Calculated properties

formula	system	functional	remark	ΔE_seg for the lowest-energy segregation site, bulk RhAl substitutional reference (negative = attractive) [eV]
RhAl (CsCl prototype), Σ3 (112)[1-10] symmetric tilt grain boundary, Mg on Rh site	one impurity atom per 0.87 nm²	RPBE	not checked against measurements	-1.03